First-principles data

Crystal & Space group & Method & Result \\
\hline
gamma-Fe₂WO₆ & - & r2SCAN+U & elastic constant (C44) 92.9 GPa; elastic constant (C55) 112 GPa; elastic constant (C66) 63.9 GPa \\
Co1 Mg2 O6 W1 & P2₁/c, No. 14 & r2SCAN+U & elastic constant (C46) -2.5 GPa \\